Calculated properties

G₀W₀@r²SCAN predicts that niobium telluride (Nb3Te2) (space group #139) has a G0W0 quasiparticle lifetime of electrons 2 eV above the Fermi level of 6.6 fs, an inelastic mean free path (IMFP) of 2 eV electrons from G₀W₀ of 1.94 nm, an inelastic mean free path (IMFP) of 5 eV electrons from G₀W₀ of 0.7 nm, a quasihole lifetime at 2 eV from one-shot GW of 6.3 fs and an inelastic scattering length of holes at 2 eV in the G0W0 approximation of 1.9 nm.
r²SCAN+rVV10 predicts that beta-NaFeO2-type lithium thioindate has a shear modulus of elasticity of 17 GPa and an E of 46 GPa.
r²SCAN+U gives potassium metavanadate (space group #57) an incompressibility of 32 GPa. As measured, KVO3 (Pbcm) has a bulk modulus of 84.7 GPa (single crystal, linear P-V fit, diamond-anvil single-crystal XRD).
r²SCAN+rVV10, harmonic predicts that La2SbI2 (space group #164) has a lowest phonon frequency at cell-doubling wave vectors from r2SCAN (negative values denote imaginary modes) of 13 cm^-1, a highest zone-centre mode frequency from r²SCAN, neglecting LO–TO splitting of 162 cm^-1, a r2SCAN frequency of the lowest optical mode at Γ (negative values denote imaginary frequencies) of 55 cm^-1, a r²SCAN mean phonon frequency of 93 cm^-1, a r2SCAN zero-point vibrational energy of 17.4 meV per atom and an upper edge divided by lower edge of the lowest-frequency gap in the r2SCAN phonon spectrum (set to 1 without a gap) of 1.
r²SCAN gives a (122)-oriented surface of rhodium zirconium silicide (Rh2ZrSi) (space group #62) a surface formation energy of 2.1 J/m2.
r²SCAN gives Hf5Sn3 (space group P63/mcm) a ΔE_f of -0.4 eV atom⁻¹.
r²SCAN predicts that UZrIr6 (space group P4/mmm) has a ΔE_f of -0.8 eV atom⁻¹.
HSE gives europium gadolinium sulfide (EuGd2S4) (space group #122) (remark: without scattering by spins, k-mesh untested) a phonon thermal conductivity along a at 300 K from the BTE with HSE06 force constants of 1.51 W/m-K, a κ_ph,b (300 K, HSE06 BTE) of 1.51 W/m-K, a HSE06 κ_ph(300 K) along the crystallographic c axis from the Peierls–Boltzmann equation of 1.36 W/m-K, a κ_L,avg (300 K, isotopically pure, BTE, HSE06) of 1.46 W/m-K and a phonon thermal conductivity in the direction of highest conductivity at 300 K from HSE06 Boltzmann transport calculations of 1.51 W/m-K.